DFT results

Crystal & Space group & Method & Result \\
\hline
orthorhombic barium indium oxide & Pmm2, No. 25 & r²SCAN & d$_{NN}$(In–O) 2.03 Å; d$_{NN}$(Ba–O) 2.69 Å \\
Tl4Mg3SnF12 & Im-3m & r²SCAN & d$_{NN}$(Mg–F) 1.91 Å; d$_{NN}$(Sn–F) 2.32 Å; d$_{NN}$(Tl–F) 2.99 Å \\